DFT results

Compound  System  Functional  Remark  Result
CHC adsorbed on Ru(0001)  -  rev-vdW-DF2  -  net Bader charge on the adsorbate -0.78 e; work function change on adsorption (one adsorbate per 1.02 nm²) -0.19 eV; highest harmonic wavenumber of the adsorbate 3048 cm-1
Zn(C2H5)2F_ads on tungsten (110)  -  rev-vdW-DF2  an adsorbate has partly split; some starts fell apart, so it may be short-lived  net Bader charge on the adsorbate -0.81 e; work function change on adsorption (one adsorbate per 1.14 nm²) -0.36 eV; highest harmonic wavenumber of the adsorbate 3001 cm-1
HCO adsorbed on the Ni/Si termination of NiSi(111)  -  rev-vdW-DF2  -  net Bader charge on the adsorbate -1.92 e; work function change on adsorption (one adsorbate per 1.16 nm²) -0.01 eV; highest harmonic wavenumber of the adsorbate 2989 cm-1
Mo(NH2)(HF)(ads) on β-Mo2N(001) (Mo/N-term.)  -  rev-vdW-DF2  some starts fell apart, so it may be short-lived  net Bader charge on the adsorbate -0.05 e; work function change on adsorption (one adsorbate per 1.08 nm²) -0.25 eV; highest harmonic wavenumber of the adsorbate 3399 cm-1
SiH2(NEt2)2 adsorbed on fluorinated monoclinic ZrO2(-111), with 18.0 F per nm²  not dissociated, surface concentration 0.75E14 cm-2  r²SCAN+rVV10  the surface is metastable, as it has a lower form; a bond of the surface opens  net Bader charge on the adsorbate 0.17 e; vacuum level shift on adsorption -0.73 eV
(CH3)3CNH2 adsorbed on Rh(111) precovered with 7.9 NH per nm²  1.01 nm² cell  rev-vdW-DF2  -  net Bader charge on the adsorbate 0.02 e; work function change on adsorption -0.46 eV; highest harmonic wavenumber of the adsorbate 3431 cm-1
CH3NCH adsorbed on the Al/Sc termination of Al3Sc(111)  -  rev-vdW-DF2  -  net Bader charge on the adsorbate -1.49 e; work function change on adsorption (one adsorbate per 1.16 nm²) -0.42 eV; highest harmonic wavenumber of the adsorbate 3000 cm-1
SiH2CH3 adsorbed on Si-terminated hexagonal MoSi2(10-11)  -  rev-vdW-DF2  some starts fell apart, so it may be short-lived  net Bader charge on the adsorbate -0.05 e; work function change on adsorption (one adsorbate per 1.07 nm²) -0.49 eV; highest harmonic wavenumber of the adsorbate 3027 cm-1
acetic acid adsorbed on hydroxylated wurtzite ZnO(0001), with 5.6 bridging OH per nm²  not dissociated, surface concentration 0.92E14 cm-2  r²SCAN+rVV10  the slab has an unscreened polarization field; at best metastable, as a reacted form is lower in r2SCAN+rVV10; a bond of the surface opens  net Bader charge on the adsorbate -0.18 e; vacuum level shift on adsorption 0.99 eV
SiF adsorbed on Ru/Si-terminated CsCl-type RuSi(110)  -  rev-vdW-DF2  -  net Bader charge on the adsorbate 0.46 e; work function change on adsorption (one adsorbate per 0.97 nm²) 0.09 eV; highest harmonic wavenumber of the adsorbate 878 cm-1
SiH2(NMe2)2 adsorbed on α-quartz SiO2(0001) with 9.7 geminal silanols per nm²  coverage 0.70 per nm², intact  r²SCAN+rVV10  -  net Bader charge on the adsorbate 0.11 e; vacuum level shift on adsorption -0.57 eV
MoO2Cl2 adsorbed on Mo(110) precovered with 10.7 NH per nm²  1.12 nm² cell  rev-vdW-DF2  the layer rearranges into a higher form than its reference, and a lower one may exist  net Bader charge on the adsorbate -2.17 e; work function change on adsorption 1.42 eV; highest harmonic wavenumber of the adsorbate 546 cm-1
NH3 adsorbed on Si(111), with one CH3 on each top Si atom  coverage 0.87 per nm², intact  r²SCAN+rVV10  -  net Bader charge on the adsorbate 0.00 e; vacuum level shift on adsorption -0.28 eV
HfCp2 adsorbed on Si-terminated HfSi(210) (axes b < c < a)  -  rev-vdW-DF2  -  net Bader charge on the adsorbate 0.35 e; work function change on adsorption (one adsorbate per 2.14 nm²) -0.75 eV; highest harmonic wavenumber of the adsorbate 3162 cm-1
H2O on clean amorphous HfO2  not dissociated, surface concentration 0.84E14 cm-2  r²SCAN+rVV10  one small patch, and a learned potential made the glass; at best metastable, as a reacted form is lower in r2SCAN+rVV10  net Bader charge on the adsorbate 0.00 e; vacuum level shift on adsorption -0.09 eV
Hf(HI)NI adsorbed on the Hf/N termination of HfN(100)  -  rev-vdW-DF2  the program warned about an electronic state  net Bader charge on the adsorbate -0.82 e; work function change on adsorption (one adsorbate per 1.03 nm²) 1.20 eV; highest harmonic wavenumber of the adsorbate 1128 cm-1
Pt(cod) adsorbed on Pt(111)  cod: 1,5-cyclooctadiene  rev-vdW-DF2  -  net Bader charge on the adsorbate 0.50 e; work function change on adsorption (one adsorbate per 1.29 nm²) -1.50 eV; highest harmonic wavenumber of the adsorbate 3034 cm-1
EtSH adsorbed on amorphous InGaZnO4 with 6.9 OH per nm²  coverage 0.86 per nm², intact  r²SCAN+rVV10  one small patch, and a learned potential made the glass; the surface is metastable, as it has a lower form  net Bader charge on the adsorbate 0.08 e; vacuum level shift on adsorption -0.51 eV
acetylacetone (enol) adsorbed on bare α-MoO3(010)  not dissociated, surface concentration 0.77E14 cm-2  r²SCAN+rVV10  -  net Bader charge on the adsorbate 0.03 e; vacuum level shift on adsorption -0.85 eV
Ru(EtCp)2 adsorbed on bare α-Al2O3(0001)  not dissociated, surface concentration 0.73E14 cm-2  r²SCAN+rVV10  -  net Bader charge on the adsorbate 0.04 e; vacuum level shift on adsorption -1.10 eV
SiI3 on the silicon-terminated (021) surface of C49-phase TiSi2 (lattice parameters a < c < b)  -  rev-vdW-DF2  the surface itself rearranges; an adsorbate has partly split; some starts fell apart, so it may be short-lived  net Bader charge on the adsorbate -0.61 e; work function change on adsorption (one adsorbate per 1.36 nm²) 0.06 eV; highest harmonic wavenumber of the adsorbate 281 cm-1
HCHO adsorbed on Ir(111) precovered with 3.9 CH per nm²  1.03 nm² cell  rev-vdW-DF2  -  net Bader charge on the adsorbate -0.43 e; work function change on adsorption -0.02 eV; highest harmonic wavenumber of the adsorbate 2933 cm-1
CHCC adsorbed on the Al/Co termination of CoAl(110)  -  rev-vdW-DF2  -  net Bader charge on the adsorbate -1.67 e; work function change on adsorption (one adsorbate per 0.91 nm²) -0.17 eV; highest harmonic wavenumber of the adsorbate 2971 cm-1
Hf(NEtMe)4 adsorbed on bare Co(0001)  not dissociated, surface concentration 0.68E14 cm-2  r²SCAN+rVV10  -  net Bader charge on the adsorbate 0.02 e; work function change on adsorption -1.49 eV; magnitude of the adsorbate's Hirshfeld spin moment 0.19 μB